DFT results

Compound	Symmetry	System	experiment	Theory	Result
Co2 Ge1 Mo1 Si2 Ti3	Amm2, #38	-	-	r²SCAN	average DOS within approximately ±0.4 eV of the Fermi level 0.557 states/eV per atom; energy relative to the Pm ordering 48.96 meV atom⁻¹
O4 Pb1 W1	P213, #198	constrained to the WSnO4 lattice	-	r2SCAN+rVV10	reciprocal of the direction-averaged inverse hole effective mass 4.297 mₑ
alpha-quartz silica	P3221, #154	+1.5% shear, axes [0001] and [11-20]	SiO2 (amorphous): electron mass = 0.5 m_e (film, tunnelling effective mass, thermally grown thin oxide, Fowler-Nordheim tunnelling)	r²SCAN	CBM effective mass 0.50 mₑ
Ga7 Pt2 Sc1	I4/mmm, #139	(110) biaxial strain, ε = -2.4%	-	r²SCAN	average DOS within approximately ±0.2 eV of the Fermi level 0.271 states/eV per atom; avg. in-plane stress (+ = tension) -3.417 GPa